DFT results

transition-state theory on rev-vdW-DF2//r²SCAN+rVV10 run on clean Mo(110) surface, reaction MoF6 → MoF4* + F* + F* at a full inhibitor layer of butylphosphonic acid (bound by BuPO3H2 → PC4H10O3* + ½ H2; 5.9 per nm²), supercell area 1.54 nm², p_gas = 10 Pa (remark: not checked against measurements; a higher saddle may lie on the way; an inhibitor lifts off the surface, over an unknown barrier; each molecule is taken to wait as the bound ion; from a constrained structure, not a true saddle; includes a rearrangement of the surface; the inhibitors move aside, over an unknown barrier; the top may be a constrained point on the way into the layer; with estimated vibrations) finished: log10(k_−1/s⁻¹) for the reverse step at 400 °C = 12.7
optB88-vdW//r²SCAN+rVV10 run on non-crystalline HfO2 with 6.7 surface OH groups per square nanometer, reaction O-H* + HfCpCl3 → O-Hf(C5H5)Cl2* + HCl (HfCpCl3 = trichloro(cyclopentadienyl)hafnium) at a full inhibitor layer of acetylacetone (enol) (bound by Hacac + OH* → C5H7O2* + H2O; 3.3 per nm²), 1.19 nm² surface unit cell (remark: not checked against measurements; a surface atom is drawn up, over an unknown barrier; one patch of a glass that a learned potential made) finished: overall reaction energy, separated reactants to separated products = 1.26 eV
r²SCAN+rVV10 run on amorphous Al2O3 with 7.2 OH per nm², H2O adsorbed on a full inhibitor layer of acetylacetone (enol) (bound by Hacac + OH* → C5H7O2* + H2O; 3.6 per nm²), 1.11 nm² cell (remark: one patch of a glass that a learned potential made; the slab has a lower form) finished: adsorption entropy from harmonic vibrational frequencies at 250 °C and 1 bar = -147 J/(mol K)
r²SCAN+rVV10 run on amorphous SiO2 with 4.1 OH per nm², reaction O-H* + Ru(EtCp)(NC4H4) → O-Ru(EtCp)* + pyrrole (Ru(EtCp)(NC4H4) = (ethylcyclopentadienyl)(pyrrolyl)ruthenium) at a full inhibitor layer of (dimethylamino)trimethylsilane (bound by SiMe3(NMe2) + H* → SiC3H9* + C2H7N; 2.8 per nm²), 1.45 nm² cell (remark: not checked against measurements; one patch of a glass that a learned potential made; the slab has a lower form) finished: apparent barrier (transition state vs. separated reactants) = 0.10 eV, surface reaction barrier starting from the adsorbed state = 0.71 eV, change in transition-state energy on inhibition, inhibited minus uninhibited, most favourable site on each surface = 0.55 eV, overall reaction energy, separated reactants to separated products = 1.10 eV
transition-state theory on ωB97M-V//r²SCAN+rVV10 run on OH/H-terminated Si(100)-(2×1) (one of each per dimer, all OH on the same side of the dimer row), reaction Ru(dmbd)(CO)3 → Ru(dmbd)(CO)2* + CO (Ru(dmbd)(CO)3 = tricarbonyl(2,3-dimethylbutadiene)ruthenium), supercell area 1.18 nm², p_gas = 10 Pa (remark: r2SCAN+rVV10 missed its lab check on sticking probabilities; with estimated vibrations) finished: Arrhenius Ea of the reaction from the adsorbed state at 250 °C = 1.62 eV, log k (base 10, k in s⁻¹) for the surface reaction from the adsorbed state at 250 °C = -2.4, log10(k_−1/s⁻¹) for the reverse step at 250 °C = 8.4, lg of the reactive collision probability at the surface at 250 °C = -14.6
transition-state theory on r²SCAN+rVV10 run on wurtzite CoO(0001) with 5.7 bridging OH per nm² (a model of native cobalt oxide), reaction O-H* + Ru(EtCp)2 → O-Ru(EtCp)* + EtCpH (Ru(EtCp)2 = bis(ethylcyclopentadienyl)ruthenium) at a full inhibitor layer of 3-hexyne (bound by hexyne + H* → C6H11*; 2.8 per nm²), supercell area 1.40 nm², p_gas = 10 Pa (remark: not checked against measurements; from a constrained structure, not a true saddle; with estimated vibrations) finished: log10 of the attempt frequency for reaction from the adsorbed state in s⁻¹ at 250 °C = 13.3, log k (base 10, k in s⁻¹) for the surface reaction from the adsorbed state at 250 °C = -57.1
optB88-vdW//r²SCAN+rVV10 run on amorphous Si3N4 with F and NH surface densities of 4.3 and 4.3 nm⁻², respectively, reaction Ru(dmbd)(CO)3 → Ru(dmbd)(CO)2* + CO (Ru(dmbd)(CO)3 = tricarbonyl(2,3-dimethylbutadiene)ruthenium), 1.16 nm² surface unit cell (remark: not checked against measurements; its edge-sharing tetrahedra may be unusually reactive; one patch of a glass that a learned potential made; the slab has a lower form) finished: overall reaction energy, separated reactants to separated products = 0.57 eV
transition-state theory on rev-vdW-DF2//r²SCAN+rVV10 run on W(110), with half a layer of O in threefold hollows (2×1), bis(ethylcyclopentadienyl)ruthenium adsorbed on a full inhibitor layer of (dimethylamino)trimethylsilane (bound by SiMe3(NMe2) → SiC3H9* + C2H6N*; 1.2 per nm²), less one molecule per cell,, 1.70 nm² cell, gas at 10 Pa (remark: not checked against measurements; with estimated vibrations) finished: log10 θeq of the intact molecule at 250 °C, neglecting reactions = -5.5
rev-vdW-DF2//r²SCAN+rVV10 run on clean TiN(100) surface, inhibitor layer of octylphosphonic acid (bound by OctPO3H2 → PC8H18O3* + ½ H2), 1.78 nm² surface unit cell (remark: r2SCAN+rVV10 missed its lab check on layers' densities and losses; its electronic state is in doubt) finished: differential adsorption reaction energy per molecule, 0 → 0.6 molecules/nm² (negative = exothermic) = -3.21 eV
transition-state theory on rev-vdW-DF2//r²SCAN+rVV10 run on clean Cu(111) surface, reaction Ru(tmm)(CO)3 → Ru(tmm)(CO)2* + CO* (Ru(tmm)(CO)3 = tricarbonyl(trimethylenemethane)ruthenium) at a full inhibitor layer of (dimethylamino)dimethyl(octyl)silane (bound by SiMe2(nOct)(NMe2) → SiC12H28N* + ½ H2; 1.3 per nm²), less one molecule per cell,, supercell area 1.48 nm², p_gas = 10 Pa (remark: not checked against measurements; the product can fall back, so it assumes a further step that takes 1 s; with estimated vibrations) finished: lg(r_net / s⁻¹) per site, competing pathways excluded, T = 150 °C = -0.8, lg(r_net / s⁻¹) per site, competing pathways excluded, T = 250 °C = -3.1, lg(r_net / s⁻¹) per site, competing pathways excluded, T = 350 °C = -4.7
transition-state theory on rev-vdW-DF2//r²SCAN+rVV10 run on non-crystalline Ta2O5 with 4.7 surface OH groups per square nanometer, reaction C2H5O* + H2 → EtOH + H* at a full inhibitor layer of ethanol (bound by EtOH + OH* → C2H5O* + H2O; 4.7 per nm²), supercell area 1.27 nm², p_gas = 10 Pa (remark: r2SCAN+rVV10 missed its lab check on layers' densities and losses; one patch of a glass that a learned potential made; the slab has a lower form; with estimated vibrations) finished: Arrhenius activation energy for desorption of the gaseous product at 250 °C = 0.62 eV, log10[k_des(product) (s⁻¹)] at 250 °C = 11.8
transition-state theory on rev-vdW-DF2//r²SCAN+rVV10 run on bare cubic-phase TaN(100) with a distortion, reaction [C2H3O2]* + MoO2Cl2 → Cl* + [C2H3O2]MoO2Cl* at a full inhibitor layer of acetic acid (bound by AcOH → C2H3O2* + ½ H2; 5.2 per nm²), supercell area 1.54 nm², p_gas = 10 Pa (remark: not checked against measurements; an unconfirmed saddle; in the adsorbed product the ligand only bridges to the surface; its electronic state is in doubt; the ideal slab's distortion is peculiar to this cell; with estimated vibrations) finished: log10(k_−1/s⁻¹) for the reverse step at 400 °C = 6.3
transition-state theory on r²SCAN+rVV10 run on hydroxylated w-ZnO(0001) with 5.6 bridging OH nm⁻², reaction MoCl5 → MoCl3* + Cl* + Cl* (in which further bonds part too), supercell area 1.08 nm², p_gas = 10 Pa (remark: this method missed its lab check on sticking probabilities; a lower path may exist; includes a rearrangement of the surface; other bonds change too; the polar slab has an unscreened field) finished: Arrhenius Ea of the reaction from the adsorbed state at 250 °C = 0.54 eV, log10 of the attempt frequency for reaction from the adsorbed state in s⁻¹ at 250 °C = 13.2, log k (base 10, k in s⁻¹) for the surface reaction from the adsorbed state at 250 °C = 8.0
transition-state theory on rev-vdW-DF2//r²SCAN+rVV10 run on clean Ru(0001) surface, reaction AlEt3 → AlEt2* + Et* (AlEt3 = triethylaluminium) at a full inhibitor layer of butanethiol (bound by BuSH → C4H9S* + ½ H2; 5.7 per nm²), less one molecule per cell,, supercell area 1.57 nm², p_gas = 10 Pa (remark: not checked against measurements; from a constrained structure, not a true saddle; the top may be a constrained point on the way into the layer; with estimated vibrations) finished: Arrhenius Ea of the reaction from the adsorbed state at 250 °C = 0.74 eV, log k (base 10, k in s⁻¹) for the surface reaction from the adsorbed state at 250 °C = 4.0, log10(k_−1/s⁻¹) for the reverse step at 250 °C = 6.1, log10 of the forward rate per site in s⁻¹ at 250 °C, ignoring the reverse reaction = -6.0
transition-state theory on HSE06-D3(BJ)//r²SCAN+rVV10 (no better than guessing on published processes) run on amorphous MoO3 (a proxy for native Mo oxide) versus amorphous SiO2 at OH coverages of 4.1 and 4.1 nm⁻² respectively, initial uptake of bis(ethylbenzene)molybdenum with no inhibitor, 10 Pa precursor partial pressure (remark: r2SCAN+rVV10 missed its lab check on sticking probabilities; first steps on ideal surfaces, not a film's selectivity; one patch of a glass that a learned potential made; the limits are for a further step that takes 1 s or no time; the slab has a lower form; this approach missed its lab check on selectivity; uptake on SiO2 is rough; uptake on oxidised Mo may be too high) finished: lower bound on log₁₀(r_Mo,ox/r_SiO2) for oxidized Mo at 150 °C = 6.0, lower bound on log₁₀(r_Mo,ox/r_SiO2) for oxidized Mo at 250 °C = 6.0, lower bound on log₁₀(r_Mo,ox/r_SiO2) for oxidized Mo at 350 °C = 5.9, upper bound of the log10 uptake-rate ratio of oxidised Mo to SiO2 at 150 °C = 8.4, upper bound of the log10 uptake-rate ratio of oxidised Mo to SiO2 at 250 °C = 10.5, upper bound of the log10 uptake-rate ratio of oxidised Mo to SiO2 at 350 °C = 12.0
r²SCAN+rVV10 run on bare Co(0001), inhibitor layer of trimethoxy(propyl)silane (bound by Si(nPr)(OMe)3 → SiC6H15O3* + ½ H2), 1.47 nm² cell, 0.7 molecules per nm² (remark: a molecule has in effect broken) finished: work function = 3.95 eV